Relaxed structures from a DFT study of Cu substituting for Si at the coincidence interface of B20 CoSi(001) with Ti-terminated TiN(111)

They can include metastable forms and reference structures, such as a clean host or a free molecule. Learned potentials proposed many of the starting structures, and made any amorphous part.

A periodic cell (Co72CuN45Si71Ti60), relaxed in r2SCAN with the first 54 atoms held:
249
Lattice="8.7644 0 0 -4.3822 13.1466 0 -0.7296 0.1152 23.0593" pbc="T T T"
N 1.45 0.997 18.618
N 7.294 0.954 18.637
N 2.917 3.534 18.581
N 0.014 3.611 18.566
N 5.823 3.569 18.634
N -1.472 6.168 18.585
N 1.44 6.208 18.599
N 4.365 6.162 18.616
N 4.38 0.949 18.683
N -2.945 8.817 18.679
N -0.006 8.824 18.674
N 2.901 8.774 18.662
N -1.475 11.44 18.699
N -4.361 11.509 18.673
N 1.457 11.472 18.734
Ti 2.895 5.268 19.647
Ti -1.435 2.768 19.661
Ti -1.472 7.897 19.737
Ti 2.973 10.552 19.706
Ti 0.004 0.122 19.779
Ti 2.877 0.099 19.753
Ti 4.371 2.693 19.843
Ti 1.453 2.789 19.82
Ti 5.835 5.296 19.815
Ti -0.015 5.352 19.8
Ti 4.337 7.865 19.83
Ti -2.953 10.542 19.849
Ti 1.444 7.903 19.906
Ti -0.01 10.596 19.942
Ti 1.472 13.241 19.915
Co -0.924 4.048 21.729
Co 3.558 4.154 21.725
Si 2.731 1.835 21.796
Si -1.687 6.347 21.818
Si 2.69 6.474 21.803
Si 6.923 1.785 21.872
Co -0.784 8.612 21.863
Co 3.519 8.699 21.856
Co -0.718 12.825 21.891
Co 3.406 12.785 21.879
Si -1.666 10.73 22
Si 2.469 10.727 22.034
Si 1.313 4.169 22.196
Si -3.056 12.839 22.184
Si 5.69 4.057 22.405
Si -3.041 8.518 22.393
Co 0.435 1.923 22.494
Co 0.453 6.366 22.608
Co 4.849 6.366 22.59
Si 1.326 8.508 22.609
Co 4.795 1.92 22.721
Co -3.926 10.729 22.677
Si 1.307 12.811 22.71
Co 0.402 10.696 22.89
Co -1.029 5.255 0.846
Co 3.335 5.262 0.805
Co 3.312 0.838 0.856
Co 7.764 0.878 0.945
Si -0.127 3.104 0.88
Si 4.192 3.126 0.89
Si 4.251 7.518 0.935
Si -0.155 7.499 0.951
Co -1.059 9.615 0.977
Co 3.353 9.651 1.017
Si 4.256 11.87 1.025
Si -0.192 11.887 1.056
Si 1.212 0.916 1.698
Si 1.218 5.289 1.673
Si 5.591 5.298 1.669
Si 5.577 0.926 1.781
Co 2.084 3.046 1.765
Co 6.485 3.057 1.783
Co -2.297 7.441 1.81
Co 2.097 7.438 1.815
Si -3.174 9.688 1.776
Si 1.208 9.673 1.868
Co -2.305 11.825 1.879
Co 2.094 11.832 1.91
Co -0.102 3.983 3.038
Co 4.271 3.986 3.031
Si 3.384 1.745 3.122
Si 7.788 1.752 3.143
Si -0.978 6.113 3.101
Si 3.408 6.118 3.096
Co -0.118 8.348 3.118
Co 4.277 8.362 3.11
Co -0.117 12.762 3.147
Co 4.283 12.764 3.139
Si -0.99 10.508 3.203
Si 3.413 10.519 3.215
Si 2.029 3.932 3.903
Si 6.416 3.937 3.907
Co 1.162 1.789 4.002
Co 5.535 1.79 4.001
Co 1.158 6.175 3.971
Co 5.538 6.174 3.966
Si -2.345 8.317 3.965
Si 2.04 8.315 3.975
Si -2.361 12.7 3.999
Si 2.029 12.702 4.019
Co -3.222 10.561 4.061
Co 1.155 10.564 4.07
Co -1.024 5.257 5.242
Co 3.347 5.254 5.233
Co 3.341 0.873 5.293
Co 7.741 0.876 5.299
Si -0.159 3.112 5.301
Si 4.216 3.11 5.284
Si -0.153 7.5 5.34
Si 4.234 7.505 5.328
Co -1.034 9.642 5.333
Co 3.348 9.646 5.334
Si -0.16 11.88 5.404
Si 4.222 11.882 5.404
Co 6.482 3.06 6.145
Si 1.209 5.308 6.099
Si 5.608 5.301 6.084
Si 1.197 0.918 6.178
Si 5.597 0.919 6.159
Co 2.079 3.046 6.156
Co -2.295 7.455 6.191
Co 2.078 7.466 6.188
Si -3.162 9.696 6.201
Si 1.215 9.71 6.212
Co -2.301 11.824 6.268
Co 2.088 11.842 6.287
Co -0.098 3.993 7.413
Co 4.294 3.985 7.385
Si 3.407 6.138 7.441
Si 3.398 1.742 7.524
Si -0.972 6.129 7.518
Co -0.095 8.375 7.495
Co 4.294 8.38 7.487
Co -4.481 12.768 7.547
Co -0.08 12.762 7.53
Si 7.789 1.748 7.607
Si -0.971 10.523 7.642
Si 3.409 10.535 7.642
Si 2.017 3.922 8.245
Co 5.593 1.827 8.291
Si 6.459 3.947 8.264
Co 1.141 6.194 8.326
Co 5.554 6.163 8.279
Co 1.119 1.841 8.436
Si -2.31 8.29 8.369
Si 2.044 8.31 8.354
Si -2.38 12.667 8.405
Co -3.223 10.533 8.491
Co 1.164 10.563 8.47
Si 2.036 12.751 8.494
Co 3.345 5.21 9.475
Co 3.264 0.841 9.617
Si 4.273 3.037 9.679
Co -0.98 5.194 9.662
Co 3.396 9.539 9.743
Si 4.263 7.404 9.754
Co -0.97 9.555 9.77
Co 7.819 0.844 9.864
Si -0.105 7.404 9.969
Si -0.095 11.963 10.04
Si 4.266 11.753 10.134
Si -0.12 3.082 10.168
Si 5.407 5.191 10.312
Si 1.272 5.185 10.356
Cu 5.449 0.981 10.542
Co 2.227 3.091 10.474
Co 6.37 3.2 10.496
Co -2.308 7.208 10.512
Co 2.153 7.302 10.502
Si 1.251 9.562 10.543
Si 1.268 0.936 10.562
Si -3.132 9.442 10.556
Co -2.264 11.738 10.635
Co 2.074 11.77 10.64
Ti 2.899 5.332 12.429
Ti 2.904 0.076 12.512
Ti 4.377 2.718 12.459
Ti -0.044 5.379 12.496
Ti 4.369 8.018 12.455
Ti -1.503 8.055 12.535
Ti -0.01 10.622 12.543
Ti -4.404 13.128 12.52
Ti 1.416 2.683 12.599
Ti 7.298 2.658 12.574
Ti 1.445 8.022 12.628
Ti 2.909 10.566 12.568
Ti 1.485 13.147 12.65
Ti 5.892 5.377 12.656
Ti -2.946 10.652 12.71
N 4.377 4.458 13.634
N -0.017 1.779 13.729
N 2.918 1.83 13.672
N 5.826 1.819 13.708
N -1.45 4.419 13.684
N 1.442 4.484 13.661
N -0.028 7.104 13.684
N 2.916 7.098 13.685
N 5.825 7.15 13.703
N -1.477 9.76 13.742
N -0.016 12.356 13.718
N 4.362 9.711 13.763
N 1.451 9.753 13.778
N 2.917 12.312 13.785
N -2.927 12.39 13.768
Ti 7.302 0.943 14.937
Ti 1.455 0.951 14.93
Ti 4.366 0.957 14.928
Ti -0.023 3.6 14.919
Ti 2.93 3.596 14.86
Ti 5.826 3.562 14.889
Ti -1.471 6.211 14.904
Ti 1.455 6.203 14.869
Ti 4.355 6.204 14.874
Ti -2.935 8.837 14.946
Ti 2.916 8.833 14.944
Ti -0.024 8.852 14.941
Ti -1.447 11.482 14.958
Ti 1.436 11.451 14.961
Ti 4.36 11.482 14.988
N 4.37 2.701 16.146
N -0.01 5.345 16.145
N 2.913 5.336 16.128
N 5.826 5.338 16.146
N 1.462 2.711 16.151
N 7.288 2.703 16.154
N -1.475 7.962 16.184
N 1.443 7.967 16.185
N 4.369 7.957 16.176
N -2.927 10.589 16.22
N -0.013 10.587 16.225
N 2.907 10.577 16.214
N -4.391 13.221 16.196
N -1.458 13.217 16.196
N 1.441 13.213 16.206
Ti 0.006 1.824 17.401
Ti 2.915 1.831 17.415
Ti 5.824 1.815 17.418
Ti 1.442 4.444 17.354
Ti 4.391 4.441 17.398
Ti -1.482 4.469 17.402
Ti -0.004 7.083 17.415
Ti 2.905 7.09 17.417
Ti 5.817 7.077 17.426
Ti -2.932 12.328 17.43
Ti -1.467 9.725 17.484
Ti 1.436 9.719 17.485
Ti 4.373 9.709 17.468
Ti 0.004 12.331 17.503
Ti 2.905 12.357 17.469

A periodic cell (Co72CuN45Si71Ti60), relaxed in r2SCAN with the first 54 atoms held:
249
Lattice="8.7644 0 0 -4.3822 13.1466 0 -0.7296 0.1152 23.0593" pbc="T T T"
N 1.45 0.997 18.618
N 7.294 0.954 18.637
N 2.917 3.534 18.581
N 0.014 3.611 18.566
N 5.823 3.569 18.634
N -1.472 6.168 18.585
N 1.44 6.208 18.599
N 4.365 6.162 18.616
N 4.38 0.949 18.683
N -2.945 8.817 18.679
N -0.006 8.824 18.674
N 2.901 8.774 18.662
N -1.475 11.44 18.699
N -4.361 11.509 18.673
N 1.457 11.472 18.734
Ti 2.895 5.268 19.647
Ti -1.435 2.768 19.661
Ti -1.472 7.897 19.737
Ti 2.973 10.552 19.706
Ti 0.004 0.122 19.779
Ti 2.877 0.099 19.753
Ti 4.371 2.693 19.843
Ti 1.453 2.789 19.82
Ti 5.835 5.296 19.815
Ti -0.015 5.352 19.8
Ti 4.337 7.865 19.83
Ti -2.953 10.542 19.849
Ti 1.444 7.903 19.906
Ti -0.01 10.596 19.942
Ti 1.472 13.241 19.915
Co -0.924 4.048 21.729
Co 3.558 4.154 21.725
Si 2.731 1.835 21.796
Si -1.687 6.347 21.818
Si 2.69 6.474 21.803
Si 6.923 1.785 21.872
Co -0.784 8.612 21.863
Co 3.519 8.699 21.856
Co -0.718 12.825 21.891
Co 3.406 12.785 21.879
Si -1.666 10.73 22
Si 2.469 10.727 22.034
Si 1.313 4.169 22.196
Si -3.056 12.839 22.184
Si 5.69 4.057 22.405
Si -3.041 8.518 22.393
Co 0.435 1.923 22.494
Co 0.453 6.366 22.608
Co 4.849 6.366 22.59
Si 1.326 8.508 22.609
Co 4.795 1.92 22.721
Co -3.926 10.729 22.677
Si 1.307 12.811 22.71
Co 0.402 10.696 22.89
Co -1.03 5.249 0.846
Co 3.334 5.256 0.805
Co 3.312 0.834 0.856
Co 7.764 0.874 0.945
Si -0.128 3.099 0.88
Si 4.19 3.121 0.891
Si -0.156 7.493 0.95
Si 4.25 7.513 0.934
Co -1.059 9.611 0.976
Co 3.353 9.647 1.016
Si 4.256 11.866 1.025
Si -0.193 11.883 1.056
Si 1.212 0.909 1.699
Si 1.215 5.28 1.673
Si 5.589 5.288 1.669
Si 5.576 0.92 1.782
Co 2.082 3.038 1.766
Co 6.484 3.049 1.784
Co -2.298 7.432 1.809
Co 2.096 7.429 1.813
Si -3.175 9.68 1.774
Si 1.207 9.665 1.866
Co -2.304 11.819 1.879
Co 2.095 11.824 1.909
Co -0.107 3.971 3.041
Co 4.269 3.974 3.034
Si 3.383 1.734 3.124
Si 7.786 1.741 3.146
Si -0.982 6.101 3.101
Si 3.405 6.106 3.095
Co -0.119 8.336 3.116
Co 4.276 8.351 3.108
Co -0.116 12.752 3.148
Co 4.282 12.755 3.141
Si -0.99 10.497 3.2
Si 3.413 10.507 3.214
Si 2.024 3.918 3.903
Si 6.412 3.92 3.911
Co 1.161 1.775 4.006
Co 5.534 1.775 4.008
Co 1.155 6.159 3.971
Co 5.536 6.157 3.967
Si -2.347 8.301 3.963
Si 2.038 8.3 3.972
Si -2.361 12.687 4.001
Si 2.029 12.688 4.018
Co -3.219 10.545 4.057
Co 1.155 10.55 4.068
Co -1.031 5.238 5.244
Co 3.341 5.235 5.231
Co 3.344 0.855 5.298
Co 7.735 0.859 5.303
Si -0.168 3.094 5.306
Si 4.211 3.093 5.287
Si -0.159 7.479 5.335
Si 4.23 7.487 5.322
Co -1.033 9.622 5.325
Co 3.349 9.628 5.329
Si -0.158 11.861 5.403
Si 4.227 11.863 5.399
Si 1.198 5.286 6.099
Si 5.6 5.278 6.086
Si 1.198 0.901 6.182
Si 5.599 0.897 6.173
Co 2.071 3.032 6.154
Co 6.472 3.031 6.161
Co -2.3 7.429 6.186
Co 2.073 7.442 6.18
Si -3.16 9.675 6.196
Si 1.221 9.683 6.206
Co -2.297 11.814 6.264
Co 2.098 11.812 6.28
Co -0.119 3.968 7.423
Co 4.282 3.962 7.388
Si 3.398 6.12 7.434
Si 3.378 1.712 7.516
Si -0.986 6.107 7.525
Co -0.099 8.346 7.486
Co 4.291 8.35 7.476
Co -0.069 12.734 7.531
Co 4.276 12.752 7.525
Si 7.773 1.728 7.62
Si -0.972 10.487 7.62
Si 3.436 10.525 7.673
Si 1.992 3.899 8.242
Si 6.442 3.925 8.277
Co 5.545 6.141 8.285
Co 1.126 6.169 8.327
Si 2.033 8.275 8.347
Co 1.106 1.807 8.448
Co 5.564 1.783 8.362
Si -2.32 8.266 8.366
Co -3.183 10.475 8.44
Si -2.412 12.628 8.436
Co 1.176 10.533 8.452
Si 2.119 12.684 8.48
Co 3.312 5.206 9.468
Co 3.302 0.848 9.617
Si 4.209 3.099 9.643
Co -1.016 5.18 9.684
Co 3.357 9.466 9.72
Si 4.247 7.386 9.762
Co -0.988 9.52 9.761
Co 7.65 0.964 9.936
Si -0.153 11.851 9.887
Si -0.121 7.386 9.985
Si -0.147 3.075 10.178
Cu 4.232 11.778 10.243
Si 5.378 5.183 10.325
Si 1.245 5.154 10.356
Si 1.217 0.843 10.54
Si 5.391 0.988 10.496
Co 2.187 3.057 10.467
Co 6.296 3.133 10.495
Co -2.332 7.209 10.515
Co 2.125 7.268 10.515
Si -3.186 9.503 10.527
Si 1.249 9.577 10.54
Co -2.174 11.712 10.645
Co 1.89 11.89 10.67
Ti 4.382 2.697 12.448
Ti 2.903 5.338 12.419
Ti 2.902 0.088 12.491
Ti -0.037 5.397 12.5
Ti 4.364 8.027 12.451
Ti -1.51 8.06 12.525
Ti -0.018 10.638 12.529
Ti 2.896 10.583 12.547
Ti 1.415 2.688 12.588
Ti 7.298 2.683 12.586
Ti 1.442 8.031 12.622
Ti -4.412 13.175 12.575
Ti 5.891 5.378 12.652
Ti -2.938 10.667 12.701
Ti 1.495 13.172 12.694
N 4.377 4.463 13.631
N -0.017 1.794 13.736
N 2.921 1.834 13.669
N 5.83 1.838 13.727
N -1.446 4.432 13.688
N 1.445 4.49 13.658
N -0.029 7.116 13.682
N 2.915 7.106 13.681
N 5.822 7.157 13.699
N 4.355 9.725 13.746
N -1.478 9.767 13.734
N -0.018 12.366 13.716
N 1.446 9.764 13.771
N 2.926 12.312 13.791
N -2.928 12.398 13.77
Ti 1.462 0.961 14.934
Ti 4.363 0.968 14.941
Ti -0.02 3.6 14.918
Ti 2.932 3.604 14.854
Ti 5.825 3.572 14.893
Ti -1.47 6.218 14.901
Ti 1.456 6.213 14.867
Ti 4.354 6.214 14.87
Ti -2.94 8.847 14.941
Ti 2.917 8.84 14.935
Ti -0.029 8.858 14.937
Ti 7.307 0.949 14.957
Ti -1.445 11.488 14.956
Ti 1.442 11.458 14.96
Ti 4.356 11.483 14.988
N 4.37 2.709 16.148
N 2.913 5.341 16.125
N 5.825 5.344 16.145
N -0.009 5.351 16.144
N 1.464 2.716 16.151
N 7.288 2.713 16.16
N -1.476 7.967 16.18
N 1.442 7.972 16.182
N 4.367 7.961 16.173
N -2.926 10.591 16.218
N -0.014 10.59 16.224
N 2.908 10.579 16.213
N -4.388 13.224 16.201
N -1.457 13.219 16.198
N 1.44 13.216 16.213
Ti 0.007 1.829 17.405
Ti 2.915 1.833 17.416
Ti 5.824 1.817 17.419
Ti 1.442 4.447 17.353
Ti 4.391 4.444 17.397
Ti -1.482 4.473 17.404
Ti -0.003 7.086 17.415
Ti 2.904 7.092 17.416
Ti 5.817 7.081 17.421
Ti -2.932 12.328 17.428
Ti -1.468 9.725 17.483
Ti 1.435 9.719 17.482
Ti 4.374 9.71 17.467
Ti 0.004 12.331 17.504
Ti 2.904 12.358 17.473

A periodic cell (Co72CuN45Si71Ti60), relaxed in r2SCAN with the first 54 atoms held:
249
Lattice="8.7644 0 0 -4.3822 13.1466 0 -0.7296 0.1152 23.0593" pbc="T T T"
N 1.45 0.997 18.618
N 7.294 0.954 18.637
N 2.917 3.534 18.581
N 0.014 3.611 18.566
N 5.823 3.569 18.634
N -1.472 6.168 18.585
N 1.44 6.208 18.599
N 4.365 6.162 18.616
N 4.38 0.949 18.683
N -2.945 8.817 18.679
N -0.006 8.824 18.674
N 2.901 8.774 18.662
N -1.475 11.44 18.699
N -4.361 11.509 18.673
N 1.457 11.472 18.734
Ti 2.895 5.268 19.647
Ti -1.435 2.768 19.661
Ti -1.472 7.897 19.737
Ti 2.973 10.552 19.706
Ti 0.004 0.122 19.779
Ti 2.877 0.099 19.753
Ti 4.371 2.693 19.843
Ti 1.453 2.789 19.82
Ti 5.835 5.296 19.815
Ti -0.015 5.352 19.8
Ti 4.337 7.865 19.83
Ti -2.953 10.542 19.849
Ti 1.444 7.903 19.906
Ti -0.01 10.596 19.942
Ti 1.472 13.241 19.915
Co -0.924 4.048 21.729
Co 3.558 4.154 21.725
Si 2.731 1.835 21.796
Si -1.687 6.347 21.818
Si 2.69 6.474 21.803
Si 6.923 1.785 21.872
Co -0.784 8.612 21.863
Co 3.519 8.699 21.856
Co -0.718 12.825 21.891
Co 3.406 12.785 21.879
Si -1.666 10.73 22
Si 2.469 10.727 22.034
Si 1.313 4.169 22.196
Si -3.056 12.839 22.184
Si 5.69 4.057 22.405
Si -3.041 8.518 22.393
Co 0.435 1.923 22.494
Co 0.453 6.366 22.608
Co 4.849 6.366 22.59
Si 1.326 8.508 22.609
Co 4.795 1.92 22.721
Co -3.926 10.729 22.677
Si 1.307 12.811 22.71
Co 0.402 10.696 22.89
Co -1.032 5.26 0.848
Co 3.333 5.266 0.807
Co 3.311 0.844 0.856
Co 7.761 0.884 0.944
Si -0.128 3.11 0.88
Si 4.191 3.132 0.89
Si 4.249 7.522 0.936
Si -0.158 7.503 0.952
Co -1.062 9.619 0.977
Co 3.351 9.654 1.017
Si 4.255 11.874 1.023
Si -0.194 11.891 1.054
Si 1.211 0.926 1.696
Si 1.214 5.298 1.675
Si 5.588 5.306 1.671
Si 5.575 0.936 1.78
Co 2.081 3.058 1.765
Co 6.481 3.069 1.784
Co -2.302 7.449 1.813
Co 2.093 7.445 1.817
Si -3.177 9.694 1.776
Si 1.204 9.678 1.867
Co -2.307 11.834 1.875
Co 2.092 11.839 1.907
Co -0.109 3.997 3.04
Co 4.267 4 3.033
Si 3.382 1.76 3.119
Si 7.786 1.767 3.139
Si -0.985 6.125 3.106
Si 3.405 6.131 3.1
Co -0.126 8.357 3.119
Co 4.273 8.372 3.112
Co -0.121 12.775 3.141
Co 4.28 12.777 3.134
Si -0.996 10.517 3.2
Si 3.409 10.527 3.212
Si 2.025 3.951 3.903
Si 6.411 3.954 3.912
Co 1.16 1.811 3.997
Co 5.531 1.81 4
Co 1.149 6.191 3.976
Co 5.534 6.19 3.975
Si -2.352 8.33 3.973
Si 2.033 8.327 3.975
Si -2.362 12.718 3.993
Si 2.025 12.718 4.008
Co -3.224 10.573 4.057
Co 1.146 10.575 4.063
Co 3.341 5.275 5.238
Co 3.342 0.895 5.291
Co 7.732 0.9 5.29
Si -0.169 3.134 5.303
Si 4.211 3.132 5.286
Co -1.037 5.277 5.252
Si 4.233 7.527 5.339
Co -1.044 9.657 5.334
Co 3.344 9.659 5.331
Si -0.169 7.516 5.35
Si -0.168 11.895 5.392
Si 4.222 11.902 5.383
Si 1.197 5.328 6.103
Si 5.6 5.325 6.097
Si 5.596 0.938 6.157
Si 1.197 0.95 6.164
Co 2.071 3.075 6.157
Co 6.47 3.071 6.161
Co -2.309 7.488 6.223
Co 2.067 7.485 6.186
Si -3.167 9.727 6.212
Si 1.202 9.721 6.204
Co -2.3 11.86 6.258
Co 2.083 11.852 6.251
Co -0.114 4.013 7.425
Co 4.285 4.006 7.391
Si 3.403 6.172 7.443
Si 3.389 1.764 7.514
Si -0.992 6.158 7.538
Co -0.116 8.4 7.507
Co 4.291 8.409 7.506
Co -4.487 12.807 7.496
Co -0.082 12.784 7.512
Si 7.787 1.774 7.605
Si -0.996 10.542 7.647
Si 3.412 10.564 7.618
Si 2 3.949 8.248
Si 6.446 3.963 8.275
Co 1.128 6.214 8.326
Co 5.541 6.186 8.297
Si 2.021 8.319 8.342
Co 5.577 1.812 8.353
Co 1.121 1.853 8.445
Co -3.233 10.629 8.435
Co 1.152 10.599 8.443
Si -2.383 12.732 8.4
Si 2.083 12.734 8.415
Si -2.341 8.349 8.451
Co 3.329 5.253 9.47
Co 3.355 0.9 9.632
Si 4.228 3.133 9.646
Co -0.999 5.206 9.675
Co 3.279 9.595 9.693
Si 4.284 7.484 9.796
Co -0.935 9.616 9.796
Co 7.752 0.87 9.872
Si -0.122 7.441 9.972
Si -0.144 11.897 9.956
Si -0.131 3.1 10.184
Si 5.383 5.2 10.327
Si 4.278 11.626 10.274
Si 1.257 5.218 10.355
Si 5.481 1.01 10.484
Co 2.203 3.123 10.475
Co 6.329 3.161 10.483
Co 2.152 7.322 10.499
Si 1.228 9.594 10.542
Si 1.275 0.952 10.554
Co -2.288 7.147 10.566
Cu -3.224 9.425 10.555
Co -2.262 11.858 10.627
Co 2.012 11.9 10.623
Ti 4.39 2.679 12.443
Ti 2.902 5.311 12.422
Ti 2.915 0.085 12.507
Ti -0.041 5.367 12.501
Ti -1.493 8.021 12.549
Ti 4.348 7.972 12.501
Ti -0.011 10.623 12.536
Ti -4.395 13.132 12.526
Ti 7.307 2.648 12.582
Ti 1.417 2.668 12.605
Ti 1.445 8.019 12.617
Ti 2.91 10.567 12.551
Ti -2.941 10.654 12.625
Ti 5.893 5.353 12.662
Ti 1.488 13.154 12.693
N 4.377 4.442 13.636
N -0.015 1.775 13.738
N 2.923 1.82 13.677
N 5.833 1.815 13.727
N -1.445 4.408 13.692
N 1.444 4.475 13.664
N -0.022 7.09 13.686
N 2.909 7.083 13.685
N 5.823 7.132 13.711
N 4.364 9.705 13.731
N -1.482 9.756 13.715
N -0.017 12.35 13.723
N 1.449 9.749 13.775
N 2.931 12.302 13.783
N -2.922 12.365 13.754
Ti 1.456 0.947 14.93
Ti 4.365 0.953 14.942
Ti -0.02 3.59 14.924
Ti 2.933 3.585 14.857
Ti 5.827 3.552 14.89
Ti -1.473 6.206 14.91
Ti 1.457 6.202 14.869
Ti 4.355 6.194 14.883
Ti -2.934 8.841 14.929
Ti -0.026 8.842 14.937
Ti 2.919 8.83 14.94
Ti 7.313 0.932 14.957
Ti 1.44 11.443 14.958
Ti -1.443 11.471 14.951
Ti 4.364 11.456 14.966
N -0.008 5.341 16.147
N 2.913 5.33 16.129
N 5.827 5.331 16.149
N 1.464 2.702 16.152
N 4.372 2.698 16.151
N 7.29 2.698 16.158
N -1.476 7.96 16.18
N 1.444 7.965 16.184
N 4.37 7.956 16.172
N -2.925 10.582 16.21
N -0.014 10.582 16.221
N 2.911 10.573 16.211
N -4.385 13.21 16.195
N -1.457 13.207 16.195
N 1.443 13.207 16.21
Ti 0.008 1.825 17.407
Ti 2.915 1.827 17.416
Ti 5.826 1.813 17.421
Ti 1.443 4.441 17.354
Ti 4.391 4.44 17.4
Ti -1.482 4.468 17.404
Ti -0.003 7.082 17.417
Ti 2.904 7.089 17.419
Ti 5.817 7.078 17.424
Ti -2.933 12.324 17.423
Ti -1.468 9.721 17.481
Ti 1.435 9.716 17.48
Ti 4.374 9.707 17.466
Ti 0.005 12.327 17.504
Ti 2.906 12.353 17.471
